Computed values

At the r²SCAN level, Rb$_2$Eu(CO$_3$)$_2$ [R$\bar{3}$m] shows an average electron effective mass of 0.71 m0.
At the r2SCAN + spin-orbit coupling level, Cs$_2$Rb$_5$O$_2$Cl$_3$ [I4/mmm] shows a valence-band spin splitting of 0.00 meV, a k-linear spin-splitting coefficient of the valence band of 0.00 eV Å, an energy separation of the spin-split conduction bands of 0.00 meV and a spin-splitting coefficient α$_{CB}$ of 0.00 eV Å.
According to r²SCAN, Ba$_2$Cu$_4$BiSb$_3$ [P$\bar{4}$m2] has a closest Cu–Sb contact distance of 2.63 Å, a closest Cu–Bi contact distance of 2.77 Å and a closest Ba–Cu contact distance of 3.47 Å.
At the r²SCAN level, FeNi$_6$Rh$_2$ [C2/m] shows a magnetic moment per atom of 1.05 μB/atom.